Calculated properties

compound	space group	case	theory	remark	result
the gas-phase reaction W(NtBu)2Br2 → W(NtBu)2Br + Br	-	-	ωB97M-V//PBE0-D3(BJ)	-	DH_298 (bond dissociation enthalpy) 363.7 kJ mol⁻¹; ΔG (298 K, 1 bar) 316 kJ mol⁻¹; ΔG (500 K, 1 bar) 283 kJ mol⁻¹; ΔG (700 K, 1 bar) 249 kJ mol⁻¹
a-Al2O3 with OH coverage of 7.2 nm⁻²	-	C atom (bonded to 3 H and In; one of 3 alike) of intact adsorbed InMe3, adsorbate coverage of 0.90 per nm²	r2SCAN ΔSCF on r2SCAN+rVV10 geometries	not checked against measurements; one small patch, and a learned potential made the glass; the surface is metastable, as it has a lower form; at best metastable, as a reacted form is lower; a bond of the surface opens	C 1s core-level shift relative to C bonded to 3 H and In in gas-phase InMe3 -1.43 eV; initial-state part of the C 1s shift (relative to C bonded to 3 H and In in gaseous InMe3) -0.53 eV; final-state (screening) part of the C 1s shift (relative to C bonded to 3 H and In in gaseous InMe3) -0.90 eV
clean Cu(111)	-	ordered monolayer of the alcohol C12H26O (R-OH → RO* + ½ H2, R = dodecyl), 3.64 molecules/nm², 1 per cell	r2SCAN+rVV10 on rev-vdW-DF2 geometries	this kind of calculation missed its lab check; such changes were mostly too negative	work function difference (coated minus uncoated) -1.55 eV
zincblende SiGe	F-43m	silicon vacancy, an ordered alloy, charge +1, spin 1/2, about C3v symmetry, nucleus: Ge with 4 Si at 2.40 to 2.41 Å, 4.0 Å from the atom with the most spin, mean of 3 alike	r2SCAN on HSE06 geometries	sensitive to the k-mesh	Voronoi atomic spin population ρ 0.035 electrons